DFT results

According to DFT-HSE06, a two-Si-coordinated N dangling bond with extra F near the interface of Si₃N₄ and the polar faces of Al₀.₂₅Ga₀.₇₅N (Al₀.₂₅Ga₀.₇₅N(0001) metal face/a-Si₃N₄ interface 1, 3.3 Å into the Si₃N₄) (remark: one site in one model; a lower structure may be missing; the passivant doesn't stay bonded at the defect; the defect moves or rebonds away from this site; a nearby site is lower; a lower state of another sort isn't counted; this method missed its lab check) has a thermodynamic charge transition level ε(0/-1) referenced to the Al₀.₂₅Ga₀.₇₅N valence band maximum of 1.44 eV.